| formula | symmetry | system | functional | remark | result |
|---|---|---|---|---|---|
| (0001) surface of β-Si₃N₄ bearing 6.0 NH₂ and 6.0 NH per square nanometer | - | band of the skeletal bend at C bonded to O and Ru (mixed with the skeletal bend at Ru bonded to six C and N; the higher in wavenumber of 2 such; one mode per cell) at the reacting site after the step Ru(chd)(CO)3 → Ru(chd)(CO)2* + CO (chd = 1,3-cyclohexadiene), supercell cross-section 1.5 nm² | PBEsol | such values missed their lab check in r2SCAN+rVV10; the product may have lower forms; less sure, as it couples to atoms that were held | harmonic normal-mode frequency 600 cm⁻¹ |
| gaseous AlCpCl2 | - | name: dichloro(cyclopentadienyl)aluminium | binary-encounter-Bethe (BEB) theory on G0W0 levels//ωB97X-D3(BJ) | not checked against measurements | electron-impact total ionization cross section (TICS) at 70 eV 21.0 Å²; electron-impact total ionization cross section (TICS) at 100 eV 20.1 Å²; electron-impact total ionization cross section (TICS) at 200 eV 15.5 Å²; electron-impact total ionization cross section (TICS) at 500 eV 8.92 Å²; electron-impact total ionization cross section (TICS) at 1000 eV 5.36 Å² |
| gaseous SiH3(OEt) | - | name: ethoxysilane | binary-encounter-Bethe (BEB) theory on G0W0 levels//ωB97X-D3(BJ) | not checked against measurements | ionization rate constant Kiz for Maxwellian electrons at Te = 2 eV 1.6e-16 m³/s; ionization rate constant Kiz for Maxwellian electrons at Te = 3 eV 1.7e-15 m³/s; ionization rate constant Kiz for Maxwellian electrons at Te = 5 eV 1.3e-14 m³/s; ionization rate constant Kiz for Maxwellian electrons at Te = 10 eV 7.5e-14 m³/s |
| adsorbate-free Pt (111) facet | - | surface Pt atom (bonded to 9 Pt, and to O of the adsorbate; level with the adsorbate-free surface's top heavy atom; one of 2 alike) beside the adsorbed product of the step OMe* → O* + CH3* (earlier: OMe is adsorbed alone), areal coverage of 0.94 per square nanometer | r²SCAN ΔSCF on r²SCAN+rVV10 geometries | the program warned about the relaxation's electronic state; the product may have lower forms | Pt 4f7/2 binding energy (referenced to the Fermi level, calibrated to one measured line) 71.32 eV; ΔBE(Pt 4f7/2) vs. the substrate peak 0.26 eV; Pt 4f7/2 BE shift from the substrate line (initial-state part only) 0.11 eV; final-state contribution to the Pt 4f7/2 core-level shift relative to the substrate peak 0.15 eV |
| beta-Ga2O3 | C2/m | N on O's site next to S on O's site, charge 0, spin 1/2, on the O site with 3 Ga at a mean 1.91 Å and the O site with 3 Ga at a mean 1.87 Å, about C1 symmetry, nucleus: S with 3 Ga at 2.19 to 2.28 Å, part of the defect, 3.21 Å from the atom with the most spin | HSE06 | this charge is never the stable one; the sign means little, as η is near 1 | quadrupole coupling constant (QCC) eQV_zz/h for sulfur-33 7.66 MHz; EFG asymmetry parameter η 0.99 |
| sublimation 1/2 Os2(C5H4Me)2(CO)4(s) → OsC8H7O2(g) | - | hypothetical P21/c molecular crystal with 2 formula units in the primitive cell, packing taken from the Ru analog | r²SCAN+rVV10//rev-vdW-DF2 | the same calculation in rev-vdW-DF2 missed its lab check on differences between like compounds | ΔE_sub (static, no vibrations) 208.9 kJ mol⁻¹; molar enthalpy of sublimation at T = 298 K 203.6 kJ mol⁻¹ |
| rutile (titanium dioxide) | - | Mg–Mg defect pair (MgTi–MgTi), charge -1, spin 1/2, about C1 symmetry, nucleus: Mg with 6 O at 1.90 to 2.07 Å, part of the defect, 2.07 Å from the atom with the most spin | DD-PBE0 on HSE06 geometries | this charge is never the stable one; the sign means little, as η is near 1 | ²⁵Mg nuclear quadrupole coupling constant 3.95 MHz |
| AlN(0001) with adsorbed H | - | reaction InCH3(g) → InCH3* (adsorption of a growth species), θ_H = 0.75 ML, cell area 1.00 nm² | RPBE//r²SCAN+rVV10 | not checked against measurements | Ead (< 0 for a bound adsorbate) -1.86 eV |